First-principles data

* (0001) face of ruthenium with 25% of its hcp hollows filled by oxygen in a 2×2 superstructure, surface Ru atom (bonded to O and 9 Ru, and to Cl of the adsorbate; 1.1 Å below the adsorbate-free surface's top heavy atom; one of 2 alike) beside intact adsorbed HfCl4, adsorbate coverage of 0.99 per nm²: RPBE ΔSCF on r²SCAN+rVV10 geometries (remark: its lab check passed, but had no case like this) core-level Ru 3d5/2 binding energy (from the Fermi level, calibrated to one measured line) 280.04 eV, core-level Ru 3d5/2 binding-energy shift (relative to the substrate's own line) 0.05 eV